{"compound": "Hf5Mo", "space_group": "Cmmm", "system": "on the lattice of Ta5Mo", "method": "BEEF-vdW", "density of states within about 0.2 eV of the Fermi energy [states/eV per atom]": 1.173}
{"compound": "In4N2PAs", "space_group": "R3m", "method": "r2SCAN+SOC", "density of states within about 0.2 eV of the Fermi energy [states/eV per atom]": 0.099}
{"compound": "Ge3SiTiW", "space_group": "Amm2, No. 38", "method": "PBEsol", "density of states within about 0.2 eV of the Fermi energy [states/eV per atom]": 0.386, "GH [GPa]": 130.5, "VRH Young's modulus [GPa]": 309.8, "intraband plasma frequency ωp (isotropic average) [eV]": 4.915, "ρ0λ averaged over transport directions [10⁻¹⁶ Ω m²]": 13.37, "Poisson's ratio (Voigt–Reuss–Hill average)": 0.187}
{"compound": "FeGaGe", "space_group": "F-43m", "method": "PBEsol+SOC", "density of states within about 0.2 eV of the Fermi energy [states/eV per atom]": 0.848}
{"compound": "GeInN2Ta4", "space_group": "P-6m2, No. 187", "method": "TPSS", "density of states within about 0.2 eV of the Fermi energy [states/eV per atom]": 0.414}
{"compound": "NiCu2Zn", "space_group": "Fm-3m", "method": "WC", "density of states within about 0.2 eV of the Fermi energy [states/eV per atom]": 0.430, "Fermi velocity averaged over the Fermi surface [10⁵ m/s]": 7.403}
{"compound": "Sc-Cu-Zn-Al compound ScCuZnAl", "space_group": "F-43m, No. 216", "method": "HSE06", "density of states within about 0.2 eV of the Fermi energy [states/eV per atom]": 0.239, "Fermi velocity averaged over the Fermi surface [10⁵ m/s]": 9.796, "GH [GPa]": 52.21, "VRH Young's modulus [GPa]": 132.9, "single-crystal elastic constant C11 [GPa]": 138.7, "single-crystal elastic constant C12 [GPa]": 77.25}
{"compound": "OP2Zr2", "space_group": "C2/m, No. 12", "system": "-3% biaxial strain in (100), no Poisson relaxation", "method": "r2SCAN+SOC", "density of states within about 0.2 eV of the Fermi energy [states/eV per atom]": 0.145, "ΔE vs. the undeformed cell [meV atom⁻¹]": 29.73, "average in-plane stress (tensile positive) [GPa]": -9.026}
{"compound": "As3Sc4Se", "space_group": "Pm-3m, No. 221", "method": "SCAN+rVV10", "density of states within about 0.2 eV of the Fermi energy [states/eV per atom]": 0.216}
{"compound": "Ti-Ir compound TiIr", "space_group": "Cmcm, No. 63", "method": "HSE06", "density of states within about 0.2 eV of the Fermi energy [states/eV per atom]": 0.405, "GH [GPa]": 105.7, "VRH Young's modulus [GPa]": 278.6, "Poisson's ratio (Voigt–Reuss–Hill average)": 0.317, "polycrystalline longitudinal elastic wave velocity vl [km/s]": 5.407, "isotropic aggregate VS [km/s]": 2.797}
{"compound": "GeSi2Ti2", "space_group": "Immm, No. 71", "system": "using the Ti2PtSi2 cell parameters", "method": "AM05", "density of states within about 0.2 eV of the Fermi energy [states/eV per atom]": 0.685}
{"compound": "ruthenium cobalt silicide RuCo2Si3", "space_group": "P4/mmm, No. 123", "method": "WC", "density of states within about 0.2 eV of the Fermi energy [states/eV per atom]": 0.517}
{"compound": "chromium boride CrB4", "space_group": "Immm, No. 71", "system": "+1.6% axial strain in the [100] direction", "method": "r²SCAN", "density of states within about 0.2 eV of the Fermi energy [states/eV per atom]": 0.121, "ΔE vs. the undeformed cell [meV atom⁻¹]": 2.722, "uniaxial stress (tension positive) [GPa]": 7.293}
{"compound": "AsNbSi", "space_group": "P4/nmm, No. 129", "system": "-3% biaxial strain in (110), no Poisson relaxation", "method": "SG4", "density of states within about 0.2 eV of the Fermi energy [states/eV per atom]": 0.182, "ΔE vs. the undeformed cell [meV atom⁻¹]": 45.01, "average in-plane stress (tensile positive) [GPa]": -16.15}
{"compound": "lanthanum platinum palladium silicide LaPt2PdSi2", "space_group": "P-3m1, No. 164", "method": "HISS", "density of states within about 0.2 eV of the Fermi energy [states/eV per atom]": 0.339}
{"compound": "Ti-Ru-Rh-Al compound TiRu2RhAl2", "space_group": "Cmmm, No. 65", "system": "+1.2% axial strain in the [010] direction", "method": "TM", "density of states within about 0.2 eV of the Fermi energy [states/eV per atom]": 0.389}
{"compound": "Rh-Cu compound RhCu", "space_group": "P4/nmm, No. 129", "method": "r²SCAN", "density of states within about 0.2 eV of the Fermi energy [states/eV per atom]": 0.944, "Fermi velocity averaged over the Fermi surface [10⁵ m/s]": 3.051, "intraband plasma frequency ωp (isotropic average) [eV]": 4.939, "Drude plasma frequency for light polarized in the basal plane [eV]": 5.104, "c-axis Drude plasma frequency [eV]": 4.590, "ρ0λ averaged over transport directions [10⁻¹⁶ Ω m²]": 8.735}
{"compound": "TiRu2Ge", "space_group": "Fm-3m", "system": "+3.6% shear strain between [110] and [001]", "method": "r²SCAN", "density of states within about 0.2 eV of the Fermi energy [states/eV per atom]": 0.035, "ΔE vs. the undeformed cell [meV atom⁻¹]": 6.964, "σ_shear [GPa]": 4.518}
{"compound": "ZrCuAg", "space_group": "I4mm", "method": "HSE06", "density of states within about 0.2 eV of the Fermi energy [states/eV per atom]": 0.272, "Fermi velocity averaged over the Fermi surface [10⁵ m/s]": 3.027}
{"compound": "yttrium nitride Y3N2", "space_group": "P-3m1, No. 164", "method": "LDA", "density of states within about 0.2 eV of the Fermi energy [states/eV per atom]": 0.422}
{"compound": "Mo-Cu-Rh compound Mo2CuRh", "space_group": "P4/mmm, No. 123", "method": "PBEsol", "density of states within about 0.2 eV of the Fermi energy [states/eV per atom]": 1.002, "Fermi velocity averaged over the Fermi surface [10⁵ m/s]": 3.574, "GH [GPa]": 95.03, "VRH Young's modulus [GPa]": 254.1, "single-crystal elastic constant C11 [GPa]": 323.2, "single-crystal elastic constant C12 [GPa]": 251.9}
{"compound": "Ni-Cu-In compound NiCu2In", "space_group": "P4/mmm, No. 123", "method": "WC", "density of states within about 0.2 eV of the Fermi energy [states/eV per atom]": 0.483, "Fermi velocity averaged over the Fermi surface [10⁵ m/s]": 5.980}
{"compound": "GeHf2N", "space_group": "P63/mmc, No. 194", "system": "-1.2% isotropic strain within the (0001) plane", "method": "WC", "density of states within about 0.2 eV of the Fermi energy [states/eV per atom]": 0.344}
{"compound": "barium hafnium phosphide BaHfP2", "space_group": "R-3m, No. 166", "method": "r²SCAN", "density of states within about 0.2 eV of the Fermi energy [states/eV per atom]": 0.127}